Calculated properties

Crystal  Case  Functional  Remark  Highest occupied level of the slab relative to the vacuum level before reaction [eV]  Slab conduction band minimum (CBM) including surface states, relative to vacuum, before reaction [eV]
amorphous SiO2 slab carrying 4.1 F atoms per nm² of surface  etch step (*O)2SiF2 + CHF3(g) → (*O)SiF3 + *OCHF2 (CHF3 breaking the Si-O back bond; once the site has reacted with 1 HF), Si site with initial bond lengths Si-F 1.56, 1.57 Å and Si-O 1.60, 1.60 Å, breaking the 1.60 Å bond, 1.45 nm² cell  r2SCAN+rVV10  one edge is a state of the slab's back; one patch of a glass that a learned potential made; one site of one small amorphous model; the surface is metastable, as it has a lower form  -8.84  -2.33